DFT results

Sc2RhSi2 in P4/mbm was studied in DFT-r2SCAN, where its R(450 nm) equals 50 %, its R(550 nm) equals 47 %, its R(633 nm) equals 44 % and its R(650 nm) equals 44 %.

Within DFT-r2SCAN, YSc2Se in Cmcm is found to have an atomic volume of 23 Å³/atom.